Simulation summary

## clean Pd(111) surface after uptake of 11.4 H atoms/nm², reaction 1/2 H2(g) → H(surface), 0.79 nm^2 surface supercell
r2SCAN+rVV10 results
remark: this method missed its lab check; r2SCAN+rVV10's magnetism here may be an artefact
mean energy of reaction for building up this coverage from zero: -0.59 eV
mean reaction energy between 7.6 nm⁻² and this coverage: -0.55 eV

## m-ZrO2 (P21/c), lattice-matched to the polar phase's (001) plane under 0% biaxial strain, in its own preferred orientation by energy
r2SCAN+rVV10 results
β angle: 98.5 deg
volume per cation: 34.75 Å^3
mean in-plane stress (tensile positive): -0.8 GPa

## clean (100)-oriented TiN surface, bis(ethylbenzene)molybdenum adsorbed on a full inhibitor layer of bis(dimethylamino)dimethylsilane (bound by SiMe2(NMe2)2 → SiC4H12N* + C2H6N*; 1.1 per nm²), simulation cell cross-section 1.78 nm²
rev-vdW-DF2//r2SCAN+rVV10 results
remark: not checked against measurements; a structure isn't fully relaxed
adsorption energy for molecular (undissociated) adsorption, negative if favourable: -0.66 eV

## a-InGaZnO4 (low density, 5.53 g/cc), O atom (bonded to 2 In and 2 Zn at 1.94 to 2.32 Å), quenched, defect-free, sample ID 4
LAK on r2SCAN geometries results
remark: such values missed their lab check; a learned potential made the glass; the sign means little, as η is near 1
electric quadrupole coupling constant C_Q of the O-17 nucleus: 0.95 MHz